Within PET-MAD-S 1.6 (machine-learned potential), a sheet of HfTe5 (-1.5% biaxial strain in its plane) is found to have an E_strained − E_unstrained of 3.940 meV atom⁻¹ and an average in-plane stress σ_2D (+ tensile, − compressive) of -0.922 N/m.
hexagonal Laves phase ScOs2 (uniaxial strain ε = +0.5% along [1-100]) was studied in DFT (PBE) (remark: doubtful: the k-mesh, or the interpolation on it, may be too coarse), where its E_strained − E_unstrained equals 0.317 meV atom⁻¹ and its axial stress under uniaxial loading (tensile positive) equals 0.873 GPa.
orthorhombic Mn-Fe-Pt-Zn compound Mn2FePtZn4 (Pmmm, No. 47) (uniaxial strain ε = +1% along [100]) was studied in PET-OMat-S (machine-learned potential), where its E_strained − E_unstrained equals 0.612 meV atom⁻¹ and its axial stress under uniaxial loading (tensile positive) equals 1.386 GPa.
tetragonal CdTeMoO6 (P-421m, No. 113) ((001) biaxial strain, ε_∥ = -4.5%, ε_⊥ = 0) was studied in rev-vdW-DF2, where its E_strained − E_unstrained equals 40.44 meV atom⁻¹ and its mean biaxial stress (tension positive) equals -10.95 GPa.
monoclinic vanadium molybdenum carbide VMo3C2 (Pc, No. 7) ((001) biaxial strain, ε_∥ = +2%, ε_⊥ = 0) was studied in PET-OMAD-S (machine-learned potential), where its E_strained − E_unstrained equals 17.78 meV atom⁻¹ and its mean biaxial stress (tension positive) equals 11.52 GPa.
trigonal Zn2SSe (P3m1, No. 156) (biaxially strained by +3% in the (0001) plane) was studied in DFT (PBE), where its E_strained − E_unstrained equals 14.59 meV atom⁻¹ and its mean biaxial stress (tension positive) equals 3.495 GPa.
Within PET-OMAD-S+D3(BJ) (machine-learned potential), trigonal In3GaSe3S (P3m1, No. 156) (biaxially strained by +0.5% in the (0001) plane) is found to have an E_strained − E_unstrained of 0.363 meV atom⁻¹ and a mean biaxial stress (tension positive) of 0.447 GPa.
Within PET-MAD-S 1.6 (machine-learned potential), orthorhombic potassium tin phosphide KSn3P3 (Pnma, No. 62) (uniaxial strain ε = -3.6% along [010]) is found to have an E_strained − E_unstrained of 8.949 meV atom⁻¹ and an axial stress under uniaxial loading (tensile positive) of -2.797 GPa.
Within DFT (PBEsol), monoclinic Pt-Pd-Au compound PtPdAu2 (P2/m, No. 10) (uniaxial strain ε = +0.75% along [100]) is found to have an E_strained − E_unstrained of 0.501 meV atom⁻¹ and an axial stress under uniaxial loading (tensile positive) of 1.250 GPa.
Within EAM (force field), tetragonal Pt-Ni-Cu compound Pt2NiCu9 (P4/mmm, No. 123) (+2.4% shear deformation between [001] and [100]) is found to have an E_strained − E_unstrained of 1.850 meV atom⁻¹ and a shear stress τ of 2.114 GPa.
Bi2TeSe (P3m1) (+1.5% biaxial strain in the (0001) plane) was studied in MACE-MPA-0+D3(BJ) (machine-learned potential), where its E_strained − E_unstrained equals 2.528 meV atom⁻¹ and its mean biaxial stress (tension positive) equals 0.848 GPa.
Within DFT (PBEsol), Li2InPb (Fm-3m) (+1% biaxial strain in the (001) plane) is found to have an E_strained − E_unstrained of 0.500 meV atom⁻¹ and a mean biaxial stress (tension positive) of 0.449 GPa.
Within PET-MAD-S 1.6 (machine-learned potential), monoclinic zirconium vanadium molybdenum silicide ZrVMoSi6 (P2, No. 3) ((001) biaxial strain, ε_∥ = +1.6%, ε_⊥ = 0) is found to have an E_strained − E_unstrained of 8.937 meV atom⁻¹ and a mean biaxial stress (tension positive) of 6.184 GPa.
Within DFT (PBEsol), hexagonal niobium nitride Nb5N6 (P63/mcm, No. 193) (uniaxial strain ε = +1.2% along [11-20]) is found to have an E_strained − E_unstrained of 2.045 meV atom⁻¹ and an axial stress under uniaxial loading (tensile positive) of 5.088 GPa.
Within PET-OMat-S (machine-learned potential), orthorhombic Sc-Mn-Co compound ScMnCo (Imma, No. 74) (+3.38% shear deformation between [010] and [001]) (remark: not the ground state) is found to have an E_strained − E_unstrained of 3.286 meV atom⁻¹ and a shear stress τ of 2.235 GPa.
ScBiMn2O6 (R3) (+1.2% uniaxial strain along [0001]) was studied in MACE-MPA-0 (machine-learned potential), where its E_strained − E_unstrained equals 0.779 meV atom⁻¹ and its axial stress under uniaxial loading (tensile positive) equals 1.707 GPa.
TiSi2C3 (I-4m2) (+1% biaxial strain in the (001) plane) was studied in r2SCAN meta-GGA, where its E_strained − E_unstrained equals 2.486 meV atom⁻¹ and its mean biaxial stress (tension positive) equals 3.488 GPa.
Within CHGNet 0.3.0 (machine-learned potential), monoclinic SiGe (Cm, No. 8) (biaxially strained by +2% in the (001) plane) is found to have an E_strained − E_unstrained of 2.998 meV atom⁻¹ and a mean biaxial stress (tension positive) of 1.103 GPa.
Within DFT (PBEsol), rhombohedral lanthanum indium oxide LaInO3 (R-3c, No. 167) (uniaxial strain ε = -1% along [0001]) is found to have an E_strained − E_unstrained of 0.692 meV atom⁻¹ and an axial stress under uniaxial loading (tensile positive) of -1.553 GPa.
orthorhombic Fe-Pt-Pd-Ni compound FePtPdNi (Pmmm, No. 47) (biaxially strained by -1.2% in the (100) plane) was studied in EAM (force field), where its E_strained − E_unstrained equals 1.268 meV atom⁻¹ and its mean biaxial stress (tension positive) equals -1.390 GPa.
Within DFT (PBEsol), LiCdPO4 (Pnma) (-0.75% uniaxial strain along [100]) is found to have an E_strained − E_unstrained of 0.216 meV atom⁻¹ and an axial stress under uniaxial loading (tensile positive) of -0.592 GPa.
Within Stillinger-Weber (force field), trigonal cadmium zinc selenide CdZnSe2 (P3m1, No. 156) (uniaxial strain ε = +1% along [0001]) is found to have an E_strained − E_unstrained of 0.623 meV atom⁻¹ and an axial stress under uniaxial loading (tensile positive) of 0.810 GPa.
LiAgSe (P21) (+1.5% biaxial strain in the (001) plane, other dimensions held) was studied in DFT (PBEsol), where its E_strained − E_unstrained equals 2.226 meV atom⁻¹ and its mean biaxial stress (tension positive) equals 1.410 GPa.
hexagonal Sr-Bi compound Sr5Bi3 (P63/mcm, No. 193) (under uniaxial strain of +2.25% in the [1-100] direction, other dimensions fixed) was studied in PET-OMAD-S (machine-learned potential), where its E_strained − E_unstrained equals 3.717 meV atom⁻¹ and its axial stress under uniaxial loading (tensile positive) equals 1.358 GPa.
Sn2GeSiO8 (Cmmm) (+1.5% uniaxial strain along [010], other dimensions held) was studied in rigid-ion Morse (force field), where its E_strained − E_unstrained equals 3.511 meV atom⁻¹ and its axial stress under uniaxial loading (tensile positive) equals 7.076 GPa.
rhombohedral Ti3V2CN4 (R-3m, No. 166) (uniaxial strain ε = -2.4% along [11-20]) was studied in GFN1-xTB (tight binding), where its E_strained − E_unstrained equals 4.400 meV atom⁻¹ and its axial stress under uniaxial loading (tensile positive) equals -7.573 GPa.
A 2D sheet of Pt3SeS5 (biaxial in-plane strain ε = +1.5%) was studied in GFN1-xTB (tight binding), where its E_strained − E_unstrained equals 3.980 meV atom⁻¹ and its average in-plane stress σ_2D (+ tensile, − compressive) equals 1.106 N/m.
Within GFN1-xTB (tight binding), Pb3Se2Te (C2/c) (-1.6% biaxial strain in the (100) plane) is found to have an E_strained − E_unstrained of 3.693 meV atom⁻¹ and a mean biaxial stress (tension positive) of -1.354 GPa.
monoclinic scandium aluminum nitride Sc5AlN6 (C2/m, No. 12) ((001) biaxial strain, ε_∥ = -1.5%, ε_⊥ = 0) was studied in PET-OMat-S (machine-learned potential), where its E_strained − E_unstrained equals 8.048 meV atom⁻¹ and its mean biaxial stress (tension positive) equals -8.074 GPa.
A sheet of WTe2 (-0.75% biaxial strain in its plane) was studied in SevenNet-0 (machine-learned potential), where its E_strained − E_unstrained equals 1.417 meV atom⁻¹ and its average in-plane stress σ_2D (+ tensile, − compressive) equals -0.842 N/m.
orthorhombic tungsten molybdenum oxide WMoO6 (Pmm2, No. 25) ((001) biaxial strain, ε_∥ = -4.5%, ε_⊥ = 0) was studied in SevenNet-0 (machine-learned potential), where its E_strained − E_unstrained equals 100.9 meV atom⁻¹ and its mean biaxial stress (tension positive) equals -26.31 GPa.
monoclinic yttrium gallium aluminum nitride YGa2AlN4 (Pm, No. 6) (uniaxial strain ε = +1.6% along [100]) was studied in DFT-LDA, where its E_strained − E_unstrained equals 1.625 meV atom⁻¹ and its axial stress under uniaxial loading (tensile positive) equals 2.795 GPa.